First-principles data

r²SCAN gives the titanium molybdenum germanide TiMoGe$_{4}$ [C2/m] a L* (CIELAB colour) of 78, an a* value of 2, a b* of -2 and a C* of 3.
r²SCAN gives the La-Ir-Zn compound LaIrZn [Pnma] a R at λ = 450 nm of 55 %, a R at λ = 550 nm of 56 %, a R at λ = 633 nm of 54 % and a R at λ = 650 nm of 54 %.
r2SCAN+U gives CoSO4·H2O [C2/c] a maximum sphere-projected spin moment of 2.63 Bohr magnetons and an energy of the most stable non-altermagnetic spin configuration with respect to the most stable altermagnetic one of -2.4 meV per magnetic atom.
r²SCAN predicts that BaNi$_{2}$SbAs [P4/nmm] has an electronic DOS at the Fermi energy of 0.67 per eV per atom.